First-principles data

A neutral Zn vacancy in ZnBiInS4 (Imma) (28-atom cell, from the pure elements) was studied in PET-OMat-S (machine-learned potential), where its defect formation energy equals 2.65 eV.
A neutral Ru vacancy defect (8-fold site) in Al5Ni2RhRu2 (P4mm) (40-atom cell, chemical potentials of the pure elements) was studied in MACE-MPA-0 (machine-learned potential), where its defect formation energy equals 1.32 eV.
Within PET-OMAD-S (machine-learned potential), a neutral Al vacancy defect (site 2 of 3) in Al10Ba7 (R-3m) (Ba-rich case, periodic cell with 34 atoms) is found to have a defect formation energy of 0.75 eV.
Within HSE, a neutral Tl-on-Ag antisite in TlAgNa2F6 (R3) (40-atom cell, chemical potentials of the pure elements) is found to have a defect formation energy of -1.16 eV.
A neutral native Sb interstitial in Co2Sb3 (R-3c) (Co-rich case, periodic cell with 30 atoms) was studied in r²SCAN, where its defect formation energy equals 2.86 eV.
Within r²SCAN, a neutral Ge vacancy (4-fold site) in HfGe4SiN8 (R3m) (28-atom cell, from the pure elements) (remark: doubtful: it includes the strain energy of another functional's geometry) is found to have a defect formation energy of 8.41 eV.
Within r2SCAN-L, a neutral Cu vacancy defect in Al6CuTa (P4/mmm) (32-atom cell, chemical potentials of the pure elements) (remark: doubtful: it includes the strain energy of another functional's geometry) is found to have a defect formation energy of 0.94 eV.
Within r²SCAN, a neutral Pt-on-Te antisite in PtSTe (C2/m) (36-atom cell, chemical potentials of the pure elements) (remark: doubtful: it includes the strain energy of another functional's geometry) is found to have a defect formation energy of 1.15 eV.
Within r²SCAN, a neutral native Tc interstitial in TcRb2F6 (P-3m1) (27-atom cell, chemical potentials of the pure elements) (remark: doubtful: the cell isn't fully relaxed) is found to have a defect formation energy of 1.36 eV.
Within r2SCAN+SOC, a neutral Pd vacancy defect (10-fold site) in BiPd7As2 (Fmmm) (30-atom cell, chemical potentials of the pure elements) (remark: doubtful: it includes the strain energy of another functional's geometry) is found to have a defect formation energy of 0.77 eV.
A neutral Sb-on-Se antisite (site 1 of 4) in TlSbSe2 (P1) (32-atom cell, chemical potentials of the pure elements) was studied in DFT-LDA (remark: doubtful: it includes the strain energy of another functional's geometry), where its defect formation energy equals 1.20 eV.
Within HSE, neutral H at an interstitial site in ScYAs2O8 (I-4m2) (36-atom cell, chemical potentials of the pure elements) (remark: doubtful: it includes the strain energy of another functional's geometry) is found to have a defect formation energy of 1.39 eV.
A neutral Sb-on-Zr antisite (5-fold site) in Zr5Sb3 (P63/mcm) (Sb-rich case, periodic cell with 48 atoms) was studied in GGA-PBEsol, where its defect formation energy equals -1.63 eV.
A neutral Sc vacancy (site 2 of 4) in YScN2 (Pmm2) (32-atom cell, from the pure elements) was studied in r2SCAN+D3(BJ)-ATM, where its defect formation energy equals 9.87 eV.
A neutral native Fr interstitial in MnFrO6At (P312) (27-atom cell, chemical potentials of the pure elements) was studied in BEEF-vdW (remark: not the ground state; doubtful: it includes the strain energy of another functional's geometry), where its defect formation energy equals -1.75 eV.
Within r2SCAN+rVV10, a neutral C vacancy (site 2 of 2) in Ti6RuAlC4 (P-6m2) (48-atom cell, from the pure elements) is found to have a defect formation energy of 2.04 eV.